With DD-PBE0 on HSE06 geometries, we obtain for Pd substituting for Si in 4H-SiC (4H polytype, charge +1, spin 1/2, on the hexagonal site of Si, about C3v symmetry, nucleus: Si with 4 C at 1.86 to 1.88 Å, 1.86 Å from the atom with the most spin, mean of 3 alike) (remark: the isotropic part lacks core polarization) a Fermi-contact hyperfine coupling a for silicon-29 of 16.1 MHz and an anisotropic part b of the silicon-29 hyperfine interaction (where A∥ = a + 2b) of -0.18 MHz.

With r²SCAN on HSE06 geometries, we obtain for a pair made of Ti substituting for Si and P substituting for Si in beta-Si3N4 (charge -2, spin 1/2, about C1 symmetry, nucleus: Si with 4 N at 1.69 to 1.76 Å, 3.02 Å from the atom with the most spin) (remark: the isotropic part lacks core polarization) a Fermi-contact hyperfine coupling a for silicon-29 of -19.2 MHz and an anisotropic part b of the silicon-29 hyperfine interaction (where A∥ = a + 2b) of -1.11 MHz.

With PBEsol on HSE06 geometries, we obtain for Au on Si's site next to interstitial Li in diamond cubic Si (Fd-3m) (charge +1, spin 3/2, about C3v symmetry, nucleus: Si with 4 Si at 2.34 to 2.35 Å, 6.08 Å from the atom with the most spin, mean of 3 alike) (remark: the ground state is unsure; the isotropic part lacks core polarization) a Fermi-contact hyperfine coupling a for silicon-29 of -3.84 MHz and an anisotropic part b of the silicon-29 hyperfine interaction (where A∥ = a + 2b) of -1.36 MHz.

Calculations on a pair made of interstitial Na and Ge substituting for Si in alpha-quartz SiO2 (charge 0, spin 1/2, about C1 symmetry, nucleus: Si with 4 O at 1.60 to 1.63 Å, 3.06 Å from the atom with the most spin) with r²SCAN on HSE06 geometries (remark: this charge is never the stable one; the isotropic part lacks core polarization) yield a Fermi-contact hyperfine coupling a for silicon-29 of 7.37 MHz and an anisotropic part b of the silicon-29 hyperfine interaction (where A∥ = a + 2b) of -0.71 MHz.